Computed values

r2SCAN gives V8Rh [I4/mmm] a modulus of rigidity of 52 GPa. r2SCAN gives CaYAlSiO6 [Pc] a modulus of rigidity of 130 GPa and a Young's modulus of 324 GPa. r2SCAN gives Fe3GaSi2 [P6/mmm] a modulus of rigidity of 98 GPa and a Young's modulus of 241 GPa. r2SCAN+rVV10 predicts that Na3VOS3 [Pnma] has a modulus of rigidity of 14 GPa and a Young's modulus of 37 GPa. r2SCAN predicts that LiTi4O8 [Cm] has a modulus of rigidity of 67 GPa and a Young's modulus of 180 GPa. r2SCAN+rVV10 predicts that K2MnSe2 [Ibam] has a modulus of rigidity of 11 GPa and a Young's modulus of 28 GPa. r2SCAN gives La2Te [I4/mmm] a modulus of rigidity of 27 GPa and a Young's modulus of 70 GPa. r2SCAN predicts that Th3Cd2C [P4132] has a modulus of rigidity of 36 GPa and a Young's modulus of 95 GPa. r2SCAN predicts that PbSiO4 [P3121] has a modulus of rigidity of 10 GPa and a Young's modulus of 26 GPa. r2SCAN gives Pr2C2Te [C2/c] a modulus of rigidity of 19 GPa and a Young's modulus of 52 GPa. r2SCAN gives Fe3AlC [R-3m] a modulus of rigidity of 83 GPa and a Young's modulus of 213 GPa. r2SCAN+rVV10 predicts that ZrAl2Ge [I4/mmm] has a modulus of rigidity of 74 GPa and a Young's modulus of 182 GPa.